Q: What does r2SCAN+U+rVV10 give for Tl16La16PdTi15O64 (P4mm)?
A: The ρ_calc is 7.31 g/cc and the energy above the convex hull of competing phases is 42 meV per atom.

Task: estimate the DFT-r2SCAN result for Be3WN4 (P6_3mc).
Answer: ρ_calc 6.21 g/cc, energy above the convex hull of competing phases -11 meV per atom and energy of cohesion 5.79 eV per atom

Task: estimate the r2SCAN+U result for La8Ni3CoO16 (C2/m).
Answer: ρ_calc 6.92 g/cc and energy above the convex hull of competing phases 10 meV per atom

Task: estimate the DFT-r2SCAN result for Ta6W5Hg2 (I4/mmm).
Answer: ρ_calc 17.37 g/cc, energy of cohesion 6.77 eV per atom and electronic DOS g(E_F) 0.691 per eV per atom

Task: estimate the DFT-PBEsol result for TlLaO3 (Pnma).
Answer: ρ_calc 8.67 g/cc and energy above the convex hull of competing phases 47 meV per atom

Task: estimate the DFT-r2SCAN result for alpha-NiAs2.
Answer: ρ_calc 7.21 g/cc, energy above the convex hull of competing phases -53 meV per atom, energy of cohesion 3.73 eV per atom and electronic DOS g(E_F) 0.14 per eV per atom
Experimentally, it has a density of 7.2 g/cm³ (pararammelsbergite, 298 K).

Task: estimate the DFT-r2SCAN result for Mg4CdO5 (I4/m).
Answer: ρ_calc 4.75 g/cc, energy above the convex hull of competing phases 72 meV per atom and energy of cohesion 4.77 eV per atom

Q: What does r2SCAN+rVV10 give for Bi2S3 (R-3m)?
A: The ρ_calc is 6.52 g/cc, the energy above the convex hull of competing phases is 33 meV per atom and the energy of cohesion is 3.29 eV per atom.
Experiment gives Bi2S3 (Pnma) a density of 6.73 g/cm³ and a cohesive energy of 1393.7 kJ/mol (298 K, enthalpy of atomisation at 298.15 K).